DFT results

HSE06 on r2SCAN geometries gives an O atom (bonded to 1 In, 2 Ga and 1 Zn; 2.49 Å from the defect) at an O vacancy (charge +2; the missing O was bonded to 3 In and 1 Zn; nearest metals In at 2.2 Å, In at 2.3 Å, In at 2.6 Å, Zn at 2.7 Å and Ga at 3.1 Å) in a-InGaZnO4 cooled at a rate of 3 × 10¹² K/s (remark: such values missed their lab check; a learned potential made the glass) a quadrupole coupling C_Q of ¹⁷O of -1.36 MHz.